the reactant complex of the gas-phase insertion PtCl2(CO)2 + GeH2 → Pt(GeH2Cl)Cl(CO)2, singlet / ωB97M-V//ωB97X-D3(BJ) (remark: not checked against measurements) / 298 K enthalpy referenced to the isolated reactants: -60.8 kJ mol⁻¹
product complex of the gas-phase ligand exchange Ru(acac)2(CO)2 + BH3 → RuH(acac)(CO)2 + BH2OC(CH3)(CHC(CH3)(O)), singlet; acac: acetylacetonate / ωB97M-V//ωB97X-D3(BJ) (ωB97X-V for some structures) (remark: not checked against measurements) / 298 K enthalpy referenced to the isolated reactants: -177.5 kJ mol⁻¹